First-principles data

SevenNet-0 (machine-learned potential) gives ordered Ba0.5Sr0.5NiSn (P21/m) (superlattice, 2/2 stacking) a formation enthalpy of -0.48 eV atom⁻¹.
RPA@r2SCAN predicts that L12 Pt3Pb has a formation enthalpy of -0.17 eV atom⁻¹.
PET-OMat-S (machine-learned potential) predicts that TaCoNiAl (P3m1) (superlattice, 3/3 stacking) has a formation enthalpy of -0.45 eV atom⁻¹.
LDA predicts that Zr6CN (P312) (remark: doubtful: it includes the strain energy of another functional's geometry) has a formation enthalpy of -0.75 eV atom⁻¹.
r2SCAN predicts that AlB2-type YSi2 has a formation enthalpy of -0.56 eV atom⁻¹.
PBEsol gives Ru2BC (P-6m2) (superlattice, 3/3 stacking) a formation enthalpy of 0.06 eV atom⁻¹.
BEEF-vdW predicts that Ta3Ti3WIr5 (Cmm2) (superlattice, 1/1 stacking) (remark: doubtful: it includes the strain energy of another functional's geometry) has a formation enthalpy of -0.58 eV atom⁻¹.
PET-MAD-S 1.6 (machine-learned potential) predicts that SrS3 (Aea2) has a formation enthalpy of -1.25 eV atom⁻¹.
HSE06 gives MgTaAu2 (P4/mmm) (remark: doubtful: it includes the strain energy of another functional's geometry) a formation enthalpy of -0.25 eV atom⁻¹.
r2SCAN gives VPdPt (Pmmn) (2 + 2 superlattice) a formation enthalpy of -0.45 eV atom⁻¹.
PBEsol predicts that Sc4Mn2Fe2Si3Ge (Pm) (2 + 2 superlattice) has a formation enthalpy of -0.66 eV atom⁻¹.
LDA predicts that Y2H2ClI3 (P3m1) has a formation enthalpy of -1.68 eV atom⁻¹.